Computed values

1. Al₃Cu₁₂Sn [P6̄m2]: LDA N(E) within ~0.4 eV of EF 0.286 states/eV per atom